Crystal  Space group  Functional  Result
Sc$_4$RuAl  No. 15  r2SCAN  mean Bader charge (Sc) 1.23 e; mean Bader charge (Ru) -2.58 e; mean Bader charge (Al) -2.32 e
La$_3$Pd$_7$Ag$_2$  No. 166  r2SCAN  mean Bader charge (La) 1.50 e; mean Bader charge (Pd) -0.58 e; mean Bader charge (Ag) -0.23 e
EuBO$_3$  No. 2  r2SCAN  mean Bader charge (Eu) 2.17 e; mean Bader charge (B) 2.41 e; mean Bader charge (O) -1.53 e
BaCu$_3$In$_3$  No. 59  r2SCAN  mean Bader charge (Ba) 1.19 e; mean Bader charge (Cu) -0.42 e; mean Bader charge (In) 0.02 e
Ti$_4$CuZn  No. 123  r2SCAN  mean Bader charge (Cu) -1.22 e; mean Bader charge (Zn) -1.11 e
CaNbO$_3$  No. 161  r2SCAN  mean Bader charge (Ca) 1.61 e; mean Bader charge (Nb) 2.48 e; mean Bader charge (O) -1.36 e
SnS  No. 63  r2SCAN+rVV10  mean Bader charge (Sn) 1.01 e; mean Bader charge (S) -1.01 e
ordered BaMg$_{0.5}$Zn$_{1.5}$Si$_2$  No. 115  r2SCAN  mean Bader charge (Ba) 1.21 e; mean Bader charge (Mg) 1.54 e; mean Bader charge (Zn) 0.00 e; mean Bader charge (Si) -0.99 e
BaIr4Sn6  I-42m  r2SCAN  mean Bader charge (Ba) 1.22 e; mean Bader charge (Ir) -1.11 e; mean Bader charge (Sn) 0.54 e
CoS$_6$F$_2$  No. 2  r2SCAN+rVV10  mean Bader charge (Co) 1.36 e; mean Bader charge (S) 0.03 e; mean Bader charge (F) -0.75 e
SiO2  P2/c  r2SCAN  mean Bader charge (Si) 3.37 e; mean Bader charge (O) -1.69 e
RbLiFeBr$_4$  No. 82  r2SCAN+U+rVV10  mean Bader charge (Rb) 0.86 e; mean Bader charge (Li) 0.89 e; mean Bader charge (Fe) 1.21 e; mean Bader charge (Br) -0.74 e
Ti$_3$GaN  No. 127  r2SCAN  mean Bader charge (Ti) 1.23 e; mean Bader charge (Ga) -1.68 e; mean Bader charge (N) -2.00 e
MnTi$_4$Se$_8$  No. 216  r2SCAN  mean Bader charge (Mn) 1.15 e; mean Bader charge (Ti) 1.68 e; mean Bader charge (Se) -0.99 e
YWC$_2$  No. 62  r2SCAN  mean Bader charge (Y) 1.82 e; mean Bader charge (W) 1.60 e; mean Bader charge (C) -1.71 e
Ti$_4$Nb$_2$In$_3$  No. 12  r2SCAN  mean Bader charge (Ti) 0.68 e; mean Bader charge (Nb) 0.07 e; mean Bader charge (In) -0.96 e
CsCdAsBr$_6$  No. 149  r2SCAN+rVV10  mean Bader charge (Cs) 0.87 e; mean Bader charge (Cd) 1.10 e; mean Bader charge (As) 1.08 e; mean Bader charge (Br) -0.51 e
Fr$_4$NaBr$_5$  No. 79  r2SCAN+rVV10  mean Bader charge (Fr) 0.84 e; mean Bader charge (Na) 0.89 e; mean Bader charge (Br) -0.85 e
Tl$_3$YAc$_2$Te$_6$  No. 12  r2SCAN+rVV10  mean Bader charge (Tl) 0.49 e; mean Bader charge (Y) 1.87 e; mean Bader charge (Ac) 1.89 e; mean Bader charge (Te) -1.19 e
YMo$_2$Ga$_4$  No. 139  r2SCAN  mean Bader charge (Y) 1.61 e; mean Bader charge (Mo) 0.08 e; mean Bader charge (Ga) -0.44 e
BaAtCl  No. 62  r2SCAN+rVV10  mean Bader charge (Ba) 1.54 e; mean Bader charge (At) -0.71 e; mean Bader charge (Cl) -0.84 e
MgTi$_3$Pt$_4$  No. 51  r2SCAN  mean Bader charge (Mg) 1.61 e; mean Bader charge (Ti) 1.47 e; mean Bader charge (Pt) -1.50 e
Ho$_2$Te$_4$O$_{11}$  No. 15  r2SCAN  mean Bader charge (Ho) 2.29 e; mean Bader charge (Te) 2.36 e; mean Bader charge (O) -1.27 e
Ba$_3$PtSn$_3$  No. 12  r2SCAN  mean Bader charge (Ba) 1.20 e; mean Bader charge (Pt) -1.40 e; mean Bader charge (Sn) -0.74 e